compound  symmetry  case  method  remark  result
tetragonal AlGa$_{2}$PAs$_{2}$  I$\bar{4}$m2, tetragonal  +1% [100] uniaxial strain  TPSSh  -  theoretical band gap 1.98 eV
cubic ScTiAl$_{6}$  Fm$\bar{3}$m, cubic  -  DFT (LDA)  -  density of states within about 0.4 eV of the Fermi level 0.417 states/eV per atom; energy of mixing from TiAl3 and ScAl3 in the Pm-3m structure 4.252 meV/atom
Zr3S4Te2  P-3m1  +0.5% biaxial strain in the (0001) plane  r²SCAN+rVV10  -  lowest optical phonon at the zone centre (negative if imaginary) 19.37 cm⁻¹
tetragonal GdFe$_{2}$Si$_{2}$  I4/mmm, tetragonal  -  PBEsol+SOC  -  density of states within about 0.2 eV of the Fermi level 0.923 states/eV per atom; largest spin moment on one atom 6.768 μB; largest orbital moment on one atom, in size 0.021 μB
orthorhombic LaSe$_{2}$ (lanthanum diselenide)  Immm, orthorhombic  -  r²SCAN+SOC  -  volume 29.8 Å³/atom
Mg2Zn2Se3S  C2  -  r²SCAN+D3(BJ)-ATM  doubtful: it includes the strain energy of another functional's geometry  energy of mixing from MgZnSe2 and MgZnS2 in the I-42d structure 3.927 meV/atom
SrCaIr2Fe2Ge4  C222  -  MS-B86bl  -  density of states within about 0.2 eV of the Fermi level 0.438 states/eV per atom; spin polarisation near the Fermi level -8.50 %; largest spin moment on one atom 1.843 μB
orthorhombic Rb$_{2}$PdOSe  Imm2, orthorhombic  [010], [001] shear strain component = +5.4%  RS-DDH  -  theoretical band gap 2.64 eV
Ta4NbW5  P4/mmm  -  PET-OMAD-S (machine-learned potential)  -  elastic constant C44 60.24 GPa; Poisson's ratio (Hill average) 0.380; longitudinal speed of sound in a polycrystal 4.209 km/s; transverse speed of sound in a polycrystal 1.851 km/s; elastic Debye temperature 244.2 K
tetragonal Li$_{2}$TlGaTe$_{4}$  I$\bar{4}$, tetragonal  -  DFT-PBEsol  -  theoretical smallest direct gap 1.074 eV
Nb2Au3  Fmmm  -  HISS  -  theoretical band gap 0.00 eV
trigonal Ga$_{5}$Al$_{3}$N$_{7}$Sb  P3m1, trigonal  -  LAK  doubtful: it includes the strain energy of another functional's geometry  formation energy -0.75 eV/atom
rhombohedral MgCd$_{4}$S$_{5}$  R3m, rhombohedral  -  optB88-vdW  -  hole mass (harmonic mean over directions) 0.373 m_e
trigonal Sr$_{3}$SeTe$_{2}$  P$\bar{3}$m1, trigonal  -  TASK  -  hole mass (harmonic mean over directions) 0.471 m_e
monoclinic HgZn$_{2}$CdSSe$_{3}$  Cm, monoclinic  biaxially strained by +1.5% in the (001) plane  GLLB-SC  -  theoretical band gap 1.05 eV
rhombohedral LaPd$_{4}$Al$_{3}$  R$\bar{3}$m, rhombohedral  -  HISS  -  elastic constant C33 154.0 GPa; elastic constant C44 40.00 GPa; Poisson's ratio (Hill average) 0.321; longitudinal speed of sound in a polycrystal 4.788 km/s; transverse speed of sound in a polycrystal 2.459 km/s; elastic Debye temperature 314.6 K